According to PBE, Li(Ag) in Ag (Fm-3m) (1 in 27) has a lattice constant a of 4.143 Å, a ⟨d⟩ from the doped site to its 12 NNs of 2.907 Å and a volumetric strain based on volume per atom of -0.502 %.